DFT results

crystal & space group & functional & remark & alloy formation enthalpy from the Fm$\bar{3}$m parent compounds HfN and InN [meV per atom] \\
\hline
In$_{2}$HfN$_{3}$ & Immm & PET-OMat-S (machine-learned potential) & doubtful: the cell and its end members may not have kept one structure & 149.6 \\